Computed values

formula & space group & theory & result \\
\hline
Cs4RbAu2Cl3 & P4/mmm & the Bethe-Salpeter equation (on r²SCAN's bands) & E(S$_{1}$) − E(T$_{1}$) 367.2 meV; S$_{1}$ exciton binding energy (BSE) 0.543 eV; first bright exciton energy above S$_{1}$ 210 meV; E(first non-dark singlet) − E(S$_{1}$) 210 meV \\
KNaLi12S7 & I4mm & the Bethe-Salpeter equation (on r²SCAN's bands) & E(S$_{1}$) − E(T$_{1}$) 75.3 meV; S$_{1}$ exciton binding energy (BSE) 0.355 eV; E(first non-dark singlet) − E(S$_{1}$) 0.000 meV \\
ThNCl & P4/nmm & the Bethe-Salpeter equation (on r²SCAN's bands) & E(S$_{1}$) − E(T$_{1}$) 23.0 meV; S$_{1}$ exciton binding energy (BSE) 0.315 eV \\
Cs$_{3}$RhClF$_{5}$ & P2$_{1}$/m & the Bethe-Salpeter equation (on r²SCAN's bands) & E(S$_{1}$) − E(T$_{1}$) 559.7 meV; S$_{1}$ exciton binding energy (BSE) 3.794 eV; E(first non-dark singlet) − E(S$_{1}$) 3130 meV \\
NaLi$_{3}$S$_{2}$ & P4/nmm & the Bethe-Salpeter equation (on r²SCAN's bands) & E(S$_{1}$) − E(T$_{1}$) 10.4 meV; S$_{1}$ exciton binding energy (BSE) 0.259 eV; E(first non-dark singlet) − E(S$_{1}$) 114 meV \\
Hg$_{3}$GeS$_{2}$F$_{6}$ & P$\bar{3}$m1 & the Bethe-Salpeter equation (on r²SCAN's bands) & E(S$_{1}$) − E(T$_{1}$) 328.0 meV; S$_{1}$ exciton binding energy (BSE) 0.701 eV; first bright exciton energy above S$_{1}$ 152 meV \\
ThNF & R$\bar{3}$m & the Bethe-Salpeter equation (on r²SCAN's bands) & E(S$_{1}$) − E(T$_{1}$) 49.5 meV; S$_{1}$ exciton binding energy (BSE) 0.521 eV \\